First-principles data

At the an independent-particle absorption spectrum (r²SCAN, shifted to HSE06's gap) level, Ga3In2La3O12 (No. 230) shows a birefringence at 589 nm (if below the direct band gap) of 0.000, a refractive index at 589 nm (for photon energies below the direct gap) of 1.96, a computed optical absorption edge minus bandgap of 0.13 eV, a birefringence (λ = 589 nm) of 0.000 and a n(589 nm) of 1.957.

According to r²SCAN+rVV10 with independent particles and HSE06's gap, at 589 nm, Al4As4CdSe (No. 160) has a birefringence at 589 nm (if below the direct band gap) of 0.066 and a refractive index at 589 nm (for photon energies below the direct gap) of 3.05.